DFT results

At the DFT-HSE06 level, ScZn₂LiO₄ [No. 121] shows a volume of 12.1 Å³/atom.
According to DFT-r2SCAN, Ni₄ZrSb [No. 216] (+2.4% biaxial strain parallel to (001), zero out-of-plane strain) has a density of states within about 0.2 eV of the Fermi level of 0.343 states/eV per atom, a spin polarisation near the Fermi level of -67.01 % and a largest spin moment on one atom of 0.332 μB.